GGA-PBE gives Zr2N2O in I4/mmm, #139 (remark: doubtful) a hole eff. mass (directional harmonic avg.) of 0.756 mₑ.

revPBE predicts that YScAl2N4 in P2/m, #10 has a hole eff. mass (directional harmonic avg.) of 0.474 mₑ.

AM05 predicts that ordered CdS0.5Se0.5 in R-3m, #166 has a calculated energy gap of 0.0 eV.

GGA-PBE predicts that AuNi2 in I4/mmm, #139 (remark: doubtful: it includes the strain energy of another functional's geometry) has an enthalpy of formation of 0.1 eV atom⁻¹.